First-principles data

Q: What does r2SCAN+rVV10 give for monoclinic B₂O₂S (P2₁/m)?
A: The ΔH_f is -1.8 eV per atom.

Q: What does r2SCAN+U give for orthorhombic CuLuO₃ (Pnma)?
A: The ΔH_f is -2.3 eV per atom.

Task: estimate the r²SCAN result for Ca2Al5F19 (P-1).
Answer: ΔH_f -3.9 eV per atom

Task: estimate the r2SCAN+rVV10 result for orthorhombic Sr₃O₆S (Ccce).
Answer: ΔH_f -2.7 eV per atom

Q: What does r²SCAN give for monoclinic Tm₂Sr₃Si₅ (P2₁/m)?
A: The ΔH_f is -0.7 eV per atom.

Q: What does r2SCAN+rVV10 give for monoclinic RuCr₂Sb₆ (P2₁/c)?
A: The ΔH_f is -0.1 eV per atom.

Task: estimate the HSE06+D3 result for triclinic C₄₂H₂₂O₂N₆S₈ (P1̄).
Answer: ΔH_f 0.1 eV per atom

Q: What does HSE give for monoclinic IrSr₂O₅ (P2₁/c)?
A: The ΔH_f is -1.8 eV per atom.

Q: What does r²SCAN give for orthorhombic Ni₂CoGe₂ (Pbcm)?
A: The ΔH_f is -0.2 eV per atom.

Q: What does r2SCAN+U give for orthorhombic RhFe₃O₆ (Pna2₁)?
A: The ΔH_f is -1.5 eV per atom.

Q: What does r2SCAN+rVV10 give for hexagonal InAu₂YSe₅ (P6₃/mmc)?
A: The ΔH_f is -0.6 eV per atom.

Q: What does r²SCAN give for tetragonal In₂HgGeAs₄ (I4̄2m)?
A: The ΔH_f is -0.2 eV per atom.